Calculated properties

When a surface Si atom (bonded to Si and 2 Ge, and to F of the adsorbate; 0.4 Å below the adsorbate-free surface's top heavy atom; one of 2 alike) beside reacted XeF2 (split into Xe (with no bond to the surface) and 2 × F (on Si)) on (100)-oriented Si0.5Ge0.5 with a bare surface (tilted dimers, p(2×2) superstructure) (coverage 0.82 per nm²) is calculated with r²SCAN on r²SCAN+rVV10 geometries (remark: one random arrangement of the alloy; other products may be lower), the Bader atomic charge q(Si) in the electronic ground state is 0.94 e, the Si Bader charge (core-hole state, incl. hole charge) is 0.20 e and the range of initial-state Si 2p3/2 core-level shifts among like atoms (max − min) is 0.33 eV. We ran rev-vdW-DF2//r²SCAN+rVV10 on EtNH2 adsorbed on bare monoclinic HfO2(-111) (coverage 0.76 per nm², intact) and found that its adsorption energy E_ads (negative = exothermic) is -1.51 eV. We ran r²SCAN on HSE06 geometries on the Mg-Sc pair (MgSi–ScSi) in 4H-silicon carbide (4H polytype, charge 0, spin 3/2, on the hexagonal site of Si and the quasi-cubic site of Si, about Cs symmetry, nucleus: C with 2 Si at 1.82 Å, 1 Mg at 2.08 Å and 1 Sc at 2.10 Å, with the most spin) (remark: the ground state is unsure; in a test radical the isotropic part was over 25% off the all-electron value) and found that its isotropic ¹³C hyperfine coupling constant is 29.2 MHz and its dipolar ¹³C hyperfine coupling constant T (A∥ = a_iso + 2T) is 17.9 MHz. We ran r²SCAN-D4//ωB97X-D3(BJ) on the gas-phase protolysis Cu(dmap)2 + CH3OH → Cu(CH3O)(dmap) + Hdmap (Hdmap: 1-dimethylamino-2-propanol, dmap: 1-dimethylamino-2-propoxide) (remark: the same calculation in ωB97M-V missed its lab check on activation energies; the saddle lies below the separated products) and found that its 298 K activation enthalpy for the doublet channel measured from the separated-reactant asymptote is -11.0 kJ mol⁻¹. When the Ga-vacancy pair (GaAl–VO) in sapphire (alumina) (charge +1, spin 1/2, about C1 symmetry, nucleus: O with 3 Al at 1.83 to 1.98 Å and 1 Ga at 2.05 Å, 2.05 Å from the atom with the most spin) is calculated with r²SCAN on HSE06 geometries (remark: this charge is never the stable one), the ¹⁷O quadrupolar coupling constant C_Q is 2.81 MHz and the Voronoi atomic spin population ρ is 0.050 electrons. When C on O's site next to Ga on In's site in bixbyite In2O3 (Ia-3) (charge +4, C1 symmetry, local vibrational mode: the 3rd highest of 3 found about its light atoms, mainly a stretch of Ga-C) is calculated with r2SCAN (remark: its lab check passed, but had no case like this; the defect has a further local mode, which wasn't calculated), the harmonic isotopic shift Δν relative to ¹²C on ¹³C labeling of the defect's C atom is -9.6 cm-1. When the pre-reaction complex of the gas-phase silylation RhCl3 + SiH2Cl2 → Rh(SiHCl2)Cl2 + HCl (singlet) is calculated with ωB97X-D3(BJ) (remark: a ground state's spin is unsure), the S − S(separated reactants) at 298 K and 1 bar is -170.9 J/(mol K). We ran r²SCAN on HSE06 geometries on the N-Zn pair (NO–ZnGa) in beta-gallium oxide (C2/m, no. 12) (charge +2, spin 1, on the Ga site with 4 O at a mean 1.84 Å and the O site with 3 Ga at a mean 1.91 Å, about C1 symmetry, nucleus: Ga with 5 O at 1.89 to 2.04 Å, 2.44 Å from the atom with the most spin) (remark: the ground state is unsure; the isotropic part lacks core polarization; in a test radical the isotropic part was over 25% off the all-electron value) and found that its ⁶⁹Ga isotropic hyperfine coupling is -9.92 MHz and its ⁶⁹Ga anisotropic hyperfine parameter b (A∥ = a + 2b) is 3.73 MHz. When zinc blende ZnO with Ti on 4.17% of the cation sites and compensating vacancies on 4.17% of the cation sites (stress-free, one quasi-random Zn44Ti2O48 cell) is calculated with HSE06 on r²SCAN+rVV10 geometries (remark: this method missed its lab check), the computed energy gap (counting any defect levels) is 2.32 eV. We ran ωB97X-D3(BJ) on the product complex of the gas-phase abstraction Co(tmeda)Cl2 + NH2 → Co(CH3N(CH3)CH2CHN(CH3)CH3)Cl2 + NH3 (triplet; tmeda: tetramethylethylenediamine) (remark: spin-contaminated) and found that its C–H distance (bond broken in the reaction) is 4.99 angstrom, its carbon-hydrogen bond order from Mayer analysis for the bond that the reaction breaks is 0.00, its nitrogen–hydrogen distance for the bond that the reaction forms is 1.01 angstrom and its Mayer bond order (MBO) of the N–H bond created during the reaction is 0.98. We ran transition-state theory with Eckart tunneling on ωB97M-V//ωB97X-D3(BJ) on the gas-phase ligand-exchange reaction GaF3 + SiH2I2 → GaF2I + SiH2FI (remark: not checked against measurements; overstated, as the saddle lies below the reactants) and found that its log10 of the per-collision reaction probability at 100 °C in the high-pressure limit is -0.1, its log10 of the per-collision reaction probability at 200 °C in the high-pressure limit is -0.7, its log10 of the per-collision reaction probability at 300 °C in the high-pressure limit is -1.4 and its log10 of the per-collision reaction probability at 400 °C in the high-pressure limit is -1.9. When the 10 O atoms (those within 4 Å of the defect) at interstitial H (charge -1; as H on metal; nearest metals Ga at 1.6 Å, Zn at 2.1 Å, Ga at 2.3 Å, Ga at 2.9 Å and Ga at 3.1 Å) in gallium zinc oxide (amorphous, 2 Ga per 1 Zn) is calculated with r2SCAN (remark: not checked against measurements; a learned potential made the glass; usually not the lowest form at this charge; includes a lasting rearrangement of the glass; without the cell's charged background, about 0.2 eV higher per unit of positive charge), the mean initial-state ΔE_B(O 1s) relative to the same atoms with no defect is -0.06 eV. When an O atom (bonded to 3 Al at 1.83 to 2.13 Å and 1 In at 2.36 Å; 2.3 Å from the defect's centre; 2.0 Å into the amorphous Al2O3 from the interface) at an O vacancy (charge 0; 1.2 Å into the amorphous Al2O3 from the interface) in a stack of Al2O3 on In3GaZn2O8 (both amorphous) is calculated with HSE06 ΔSCF (remark: atoms' shifts narrowly missed their lab check; one small model of the interface), the change in the same atom's O 1s binding energy on introducing the defect is 0.52 eV. When an O atom (neighbours Ga at 1.82 Å (which has 4 O), Zn at 2.01 Å (4 O), In at 2.28 Å (5 O), In at 2.46 Å (6 O); 3.28 Å from the defect) at an O vacancy (charge +2; the missing O was bonded to 3 In; nearest metals In at 2.3 Å, In at 2.4 Å, In at 2.5 Å, Zn at 3.2 Å and In at 3.4 Å) in In-Ga-Zn oxide (amorphous, 2:1:2 metal atomic ratio) (1 eV broadening, energy scale calibrated to ZnO's measured peak) is calculated with LAK with a full core hole on r²SCAN geometries (remark: such values missed their lab check; a learned potential made the glass; includes a lasting rearrangement of the glass), the leading-edge position of the O K-edge XAS at σ_abs = 0.25 Mb is 531.95 eV, the center of mass of the O K-edge XAS spectrum between 528 and 548 eV is 538.27 eV, the oxygen K-edge absorption peak energy (1st of 2 peaks) is 534.6 eV and the energy of the 2nd of 2 maxima in the oxygen K-edge X-ray absorption spectrum is 538.7 eV. We ran HSE06 on r²SCAN geometries on P substituting for As at an undissociated screw dislocation in cubic GaAs (gallium arsenide) (F-43m, no. 216) (Burgers vector 1/2⟨110⟩, line along ⟨110⟩, core structure: glide set, reconstructed with a double period, one defect per 16.0 Å of line) (remark: the same calculation in r2SCAN missed its lab check in Si) and found that its defect–dislocation interaction energy at defect charge q = 0, with attraction counted as positive is 0.05 eV. We ran r²SCAN with semicore states on a Ga atom (bonded to 5 O at 1.86 to 2.10 Å) in indium gallium oxide (amorphous, 1 In per 5 Ga) (defect-free, quenched sample 5) (remark: such values missed their lab check; a learned potential made the glass) and found that its ⁷¹Ga quadrupole coupling constant (C_Q) is -14.0 MHz. We ran LAK on r²SCAN geometries on an O atom (bonded to 2 In and 1 Ga at 1.78 to 2.18 Å) in In-Ga-Zn oxide (amorphous, 3:1:1 metal atomic ratio) (defect-free, quenched sample 5) (remark: such values missed their lab check; a learned potential made the glass) and found that its ¹⁷O quadrupole coupling constant (C_Q) is 4.07 MHz. We ran HISS on V_O near the a-ZrO2/a-SiO2 interface (4.0 Å into the amorphous ZrO2 from interface 2, at a site bonded to 3 Zr) (remark: one site in one model; a nearby site is lower; a lower state of another sort isn't counted; a lower structure may be missing; the same calculation in HSE06 missed its lab check) and found that its effective correlation energy U_eff at charge state +1 is 0.60 eV. When Ni on Si's site in RhSi (Pnma) is calculated with optB86b-vdW on r²SCAN geometries (remark: not checked against measurements), the heat of solution of nickel (references: bulk Ni and bulk Si) is 2.68 eV. When the reaction of the SiO2 model cluster Si(OSiH3)(OH)F-OSiH3 with HF2⁻ and NH4⁺ in water that breaks the Si–O bond (3 further explicit waters, etchant at 1 mol/L, its parts already together, associative path) is calculated with ωB97M-V/C-PCM//B3LYP-D4 (remark: this method missed its lab check), the Gibbs free energy of the reactant complex relative to the separated reactants at 25 °C is 30.4 kJ mol⁻¹, the Gibbs energy change from the separated reactants to the first intermediate (adduct) at 25 °C is 20.9 kJ mol⁻¹, the relative Gibbs energy of the adduct INT2 (25 °C, separated reactants as zero) is 30.4 kJ mol⁻¹, the Gibbs energy ΔG of the Si–O bond-breaking transition state TS3 at 25 °C referenced to infinitely separated reactants is 42.5 kJ mol⁻¹ and the product-complex free energy at 25 °C, referenced to the free reactants is 8.2 kJ mol⁻¹. We ran r²SCAN on HSE06 geometries on Re on a lattice site (ReC) in cubic diamond (carbon) (charge +1, spin 1, about Td symmetry, nucleus: C with 4 C at 1.54 Å, 3.57 Å from the atom with the most spin, mean of 6 alike) (remark: in a test radical the isotropic part was over 25% off the all-electron value) and found that its isotropic ¹³C hyperfine coupling constant is 0.15 MHz and its dipolar ¹³C hyperfine coupling constant T (A∥ = a_iso + 2T) is 0.43 MHz. We ran HSE06 on r²SCAN geometries on an In atom (bonded to 6 O; 3.68 Å from the defect) at interstitial H (charge -1; as H on metal; nearest metals Zn at 1.8 Å, In at 1.9 Å, Zn at 2.3 Å, Zn at 2.9 Å and In at 3.5 Å) in indium zinc oxide (amorphous, 2 In per 1 Zn) (remark: such values missed their lab check, which had only other elements; a learned potential made the glass; usually not the lowest form at this charge) and found that its ¹¹⁵In quadrupole coupling C_Q (eQV_zz/h) is -72 MHz. When an O atom (bonded to 3 Ga; 3.17 Å from the defect) at an O vacancy holding one H (charge -1; as H on metal; the missing O was bonded to 3 Ga; nearest metals Ga at 1.8 Å, Ga at 1.8 Å, Ga at 1.9 Å, Zn at 3.6 Å and Ga at 3.6 Å) in gallium zinc oxide (amorphous, 5 Ga per 1 Zn) is calculated with r2SCAN (remark: such values missed their lab check; a learned potential made the glass; metals trap two of the electrons), the ¹⁷O quadrupole coupling constant (C_Q) is 5.34 MHz and the EFG asymmetry parameter η is 0.26. We ran rev-vdW-DF2//r²SCAN+rVV10 on the reaction O(g) → O(surface) on initially unpassivated iridium (111) surface with oxygen adsorbed to an areal density of 5.2 atoms/nm² (0.76 nm² cell) (remark: r2SCAN+rVV10 missed its lab check) and found that its mean energy of reaction for building up this coverage from zero is -4.90 eV.